CTAS (Al3Ca3O14Si2Ta)
functional: hybrid DFT (HSE06)
calculated minimum direct band gap: 6.55 eV
calculated energy gap including spin-orbit interaction: 6.42 eV
calculated density: 4.01 g/cm³
formation energy ΔEcp relative to the most competing phases: 1 meV per atom
experiment: density 4.04 g/cm³ (langasite type, single crystal, 298 K)

CaMnGe2O6 (space group C2/c)
functional: r2SCAN+U
calculated minimum direct band gap: 2.21 eV